With TASK, we obtain for a single oxygen vacancy near the interface between (100)-oriented orthorhombic Hf0.5Zr0.5O2 and the amorphous Al2O3 beneath it (0.1 Å into the orthorhombic Hf0.5Zr0.5O2 from interface 2, at a site bonded to 1 Al + 1 Hf + 1 Zr) (remark: one site in one model; the same calculation in HSE06 missed its lab check) a thermodynamic transition level (+2/0) with respect to the valence band maximum of orthorhombic Hf0.5Zr0.5O2 of 3.82 eV.
Calculations on an O vacancy with added 2 H near the interface of orthorhombic Hf0.5Zr0.5O2(100) on amorphous SiO2 (1.9 Å into the amorphous SiO2 from interface 1) with DFT (r2SCAN) (remark: one site in one model; the passivant doesn't stay bonded at the defect; the same calculation in HSE06 missed its lab check) yield a thermodynamic transition level (+2/0) with respect to the valence band maximum of orthorhombic Hf0.5Zr0.5O2 of 2.80 eV and a thermodynamic transition level (0/-2) with respect to the valence band maximum of orthorhombic Hf0.5Zr0.5O2 of 3.86 eV.